Calculated properties

compound & case & functional & remark & result \\
\hline
rutile-structured TiO$_{2}$ with Ti-site co-substitution of 1 Al and 1 Ta per 8-f.u. supercell & lowest arrangement found, (110) film clamped to the lattice of IrO2, space group Cm, the ideal rutile cell's axes a ≤ b, single domain at 0 K and fixed strain & GGA-PBEsol & the same calculation in r2SCAN+rVV10 missed its lab check; for one orientation of the dopants; the cell is polar, so this may be a frozen ferroelectric's response; undoped rutile TiO2 comes out much too soft & mean static permittivity 190; static permittivity normal to the film 87.6; static permittivity along a 194; static permittivity along b 194; static permittivity along c 184 \\
polar orthorhombic (Pca21) Hf$_{0.5}$Zr$_{0.5}$O$_{2}$ with Ga on 12.5% of the cation sites and compensating vacancies on 3.12% of the O sites & (001) film at 0% biaxial strain, one quasi-random Hf14Zr14Ga4O62 cell & GGA-PBEsol & not checked against measurements & mean static permittivity (at fixed strain) 25.2; static permittivity normal to the film (at fixed strain) 28.8; mean optical permittivity 5.15; static permittivity along the long axis a (at fixed strain) 20.8; static permittivity along b (at fixed strain) 26.0; static permittivity along the polar axis c (at fixed strain) 28.8 \\
rutile TiO$_{2}$ with 2 Al_Ti and 2 H_i per 8-f.u. cell & lowest arrangement found, stress-free, space group P1, the ideal rutile cell's axes a ≤ b, single domain at 0 K and fixed strain & GGA-PBEsol & the same calculation in r2SCAN+rVV10 missed its lab check; undoped rutile TiO2 comes out much too soft & mean static permittivity 60.2; static permittivity along a 43.2; static permittivity along b 52.1; static permittivity along c 85.3 \\
tetragonal-phase HfO$_{2}$ with space group P42/nmc & clamped to the polar phase's (111) plane at -1% biaxial strain, in its own lowest orientation & DFT-LDA & the same calculation in r2SCAN+rVV10 missed its lab check; functionals disagree widely & mean static permittivity (at fixed strain) 63.7; static permittivity normal to the film (at fixed strain, with its fourfold axis at about 55° to the film's normal) 91.5; lowest principal static permittivity (at fixed strain) 18.1; middle principal static permittivity (at fixed strain) 48.8; highest principal static permittivity (at fixed strain) 124.3 \\
HfO$_{2}$ (polar orthorhombic, No. 29) doped with Y and Ta on 3.12% and 3.12% of the cation sites respectively & stress-free, one quasi-random Hf30YTaO64 cell & r²SCAN+rVV10 & - & mean static permittivity (at fixed strain) 21.3; static permittivity along the long axis a (at fixed strain) 19.0; static permittivity along b (at fixed strain) 23.2; static permittivity along the polar axis c (at fixed strain) 21.7 \\
monoclinic (P21/c) HfO2 with Mg on 3.12% of the cation sites and compensating vacancies on 1.56% of the O sites & clamped to the polar phase's (001) plane at -2% biaxial strain, in its own lowest orientation, one quasi-random Hf31MgO63 cell & r²SCAN & not checked against measurements & mean static permittivity (at fixed strain) 16.5; static permittivity normal to the film (at fixed strain, with its long axis along the film's normal and its twofold axis in the film's plane) 14.5; mean optical permittivity 4.52; lowest principal static permittivity (at fixed strain) 14.0; middle principal static permittivity (at fixed strain) 17.5; highest principal static permittivity (at fixed strain) 18.2 \\
polar orthorhombic (Pca21) ZrO$_{2}$ with Al on 6.25% of the cation sites and compensating vacancies on 1.56% of the O sites & (001) film at -1% biaxial strain, one quasi-random Zr30Al2O63 cell & r²SCAN & not checked against measurements & mean static permittivity (at fixed strain) 29.4; static permittivity normal to the film (at fixed strain) 39.5; mean optical permittivity 4.92; static permittivity along the long axis a (at fixed strain) 21.0; static permittivity along b (at fixed strain) 27.7; static permittivity along the polar axis c (at fixed strain) 39.5 \\
polar o-Hf$_{0.5}$Zr$_{0.5}$O$_{2}$ with 6.25% of the cations replaced by Ce & (001) film at 0% biaxial strain, one quasi-random Hf15Zr15Ce2O64 cell & GGA-PBEsol & not checked against measurements & mean static permittivity (at fixed strain) 25.5; static permittivity normal to the film (at fixed strain) 26.5; mean optical permittivity 5.50; static permittivity along the long axis a (at fixed strain) 22.3; static permittivity along b (at fixed strain) 27.8; static permittivity along the polar axis c (at fixed strain) 26.5 \\
anatase cell of 8 TiO$_{2}$ units with 1 Be and 2 Ta occupying Ti positions & lowest arrangement found, stress-free, space group P1, the ideal anatase cell's axes a ≤ b, single domain at 0 K and fixed strain & DFT-LDA & the same calculation in r2SCAN+rVV10 missed its lab check; the cell is polar, so this may be a frozen ferroelectric's response & mean static permittivity 34.7; static permittivity along a 39.7; static permittivity along b 44.1; static permittivity along c 20.4 \\
ZrO$_{2}$ with the monoclinic P21/c structure and dual cation substitution by Sc (3.12%) and Nb (3.12%) & stress-free, one quasi-random Zr30ScNbO64 cell & HSE & - & mean static permittivity (at fixed strain) 19.6; lowest principal static permittivity (at fixed strain) 16.4; middle principal static permittivity (at fixed strain) 20.3; highest principal static permittivity (at fixed strain) 22.1 \\
polar orthorhombic (Pca21) Hf$_{0.5}$Zr$_{0.5}$O$_{2}$ with Pb on 3.12% of the cation sites and compensating vacancies on 1.56% of the O sites & stress-free, one quasi-random Zr16Hf15PbO63 cell & r²SCAN & - & mean static permittivity (at fixed strain) 24.2; static permittivity along the long axis a (at fixed strain) 21.3; static permittivity along b (at fixed strain) 25.6; static permittivity along the polar axis c (at fixed strain) 25.9 \\
Si/Sn co-doped tetragonal HfO$_{2}$ (P42/nmc) with 3.12% Si and 3.12% Sn on the cation sites & stress-free, one quasi-random Hf30SiSnO64 cell & r²SCAN+rVV10 & this method missed its lab check; the tetragonal cell is distorted, and is tetragonal only on average & mean static permittivity (at fixed strain) 30.0; lowest principal static permittivity (at fixed strain) 18.3; middle principal static permittivity (at fixed strain) 32.7; highest principal static permittivity (at fixed strain) 39.0 \\
monoclinic (P21/c) ZrO2 with Li on 6.25% of the cation sites and compensating vacancies on 4.69% of the O sites & stress-free, one quasi-random Zr30Li2O61 cell & r²SCAN+rVV10 & - & mean static permittivity (at fixed strain) 18.7; lowest principal static permittivity (at fixed strain) 16.2; middle principal static permittivity (at fixed strain) 19.5; highest principal static permittivity (at fixed strain) 20.4 \\
polar orthorhombic (Pca21) Hf$_{0.75}$Zr$_{0.25}$O$_{2}$ with Al on 12.5% of the cation sites and compensating vacancies on 3.12% of the O sites & stress-free, one quasi-random Hf21Zr7Al4O62 cell & HSE & - & mean static permittivity (at fixed strain) 25.2; static permittivity along the long axis a (at fixed strain) 19.4; static permittivity along b (at fixed strain) 24.8; static permittivity along the polar axis c (at fixed strain) 31.5 \\
polar orthorhombic (Pca21) Hf0.5Zr0.5O2 with Al on 12.5% of the cation sites and F on 6.25% of the anion sites & stress-free, one quasi-random Hf14Zr14Al4O60F4 cell & HSE & a more distorted form of the stress-free polar phase is lower & mean static permittivity (at fixed strain) 25.3; static permittivity along the long axis a (at fixed strain) 19.1; static permittivity along b (at fixed strain) 24.9; static permittivity along the polar axis c (at fixed strain) 31.9 \\
polar orthorhombic Hf$_{0.5}$Zr$_{0.5}$O$_{2}$ doped with 6.25% Al (cation-site basis) with both compensating (1.56%) and uncompensated (1.56%) vacancies on the O sites & stress-free, one quasi-random Hf15Zr15Al2O62 cell & r²SCAN & not checked against measurements & mean static permittivity (at fixed strain) 24.8; mean optical permittivity 4.96; static permittivity along the long axis a (at fixed strain) 20.8; static permittivity along b (at fixed strain) 26.2; static permittivity along the polar axis c (at fixed strain) 27.5 \\